{"compound": "orthorhombic Sr₃Ag₂Al₉", "space_group": "#71", "method": "DFT-r2SCAN", "hyperbolic bandwidth [eV]": 0.00, "mean imaginary part of the interband dielectric function from 800 to 2500 nm": 40}
{"compound": "tetragonal Ca₂Ir₃ZnGa₄", "space_group": "#115", "method": "DFT-r2SCAN", "hyperbolic bandwidth [eV]": 0.00, "mean imaginary part of the interband dielectric function from 800 to 2500 nm": 51}
{"compound": "orthorhombic ScZrIr₂Ga₄", "space_group": "#38", "method": "DFT-r2SCAN", "hyperbolic bandwidth [eV]": 0.00, "mean imaginary part of the interband dielectric function from 800 to 2500 nm": 30}
{"compound": "orthorhombic Nb₆VAl", "space_group": "#65", "method": "DFT-r2SCAN", "hyperbolic bandwidth [eV]": 0.00, "mean imaginary part of the interband dielectric function from 800 to 2500 nm": 63}
{"compound": "orthorhombic Sr₆RhIr", "space_group": "#38", "method": "r2SCAN+rVV10", "hyperbolic bandwidth [eV]": 0.00, "mean imaginary part of the interband dielectric function from 800 to 2500 nm": 22}
{"compound": "tetragonal RhIn₅", "space_group": "#140", "method": "DFT-r2SCAN", "hyperbolic bandwidth [eV]": 0.00, "mean imaginary part of the interband dielectric function from 800 to 2500 nm": 39}
{"compound": "orthorhombic Ag₄Zn₈In", "space_group": "#25", "method": "DFT-r2SCAN", "hyperbolic bandwidth [eV]": 0.00, "mean imaginary part of the interband dielectric function from 800 to 2500 nm": 54}
{"compound": "orthorhombic Y₆Mg₅In", "space_group": "#65", "method": "DFT-r2SCAN", "hyperbolic bandwidth [eV]": 0.00, "mean imaginary part of the interband dielectric function from 800 to 2500 nm": 20}
{"compound": "trigonal La₃In₂Sn", "space_group": "#164", "method": "DFT-r2SCAN", "hyperbolic bandwidth [eV]": 0.00, "mean imaginary part of the interband dielectric function from 800 to 2500 nm": 42}
{"compound": "tetragonal FeCoIr", "space_group": "#107", "method": "DFT-r2SCAN", "hyperbolic bandwidth [eV]": 0.00, "mean imaginary part of the interband dielectric function from 800 to 2500 nm": 34}
{"compound": "tetragonal Ca₂Sb", "space_group": "#129", "method": "r2SCAN+rVV10", "hyperbolic bandwidth [eV]": 0.00, "mean imaginary part of the interband dielectric function from 800 to 2500 nm": 3.5}
{"compound": "Ca3Pd4Ga2", "space_group": "C2/m", "method": "DFT-r2SCAN", "hyperbolic bandwidth [eV]": 0.00, "mean imaginary part of the interband dielectric function from 800 to 2500 nm": 31}
{"compound": "tetragonal MgIn₉Bi₂", "space_group": "#123", "method": "DFT-r2SCAN", "hyperbolic bandwidth [eV]": 0.00, "mean imaginary part of the interband dielectric function from 800 to 2500 nm": 92}
{"compound": "LaGaBi2", "space_group": "P4/mmm", "method": "r2SCAN+rVV10", "hyperbolic bandwidth [eV]": 0.00, "mean imaginary part of the interband dielectric function from 800 to 2500 nm": 46}
{"compound": "tetragonal LaMg₄Ag₂", "space_group": "#136", "method": "DFT-r2SCAN", "hyperbolic bandwidth [eV]": 0.00, "mean imaginary part of the interband dielectric function from 800 to 2500 nm": 49}
{"compound": "TaMnFe", "space_group": "Imma", "method": "DFT-r2SCAN", "hyperbolic bandwidth [eV]": 0.00, "mean imaginary part of the interband dielectric function from 800 to 2500 nm": 38}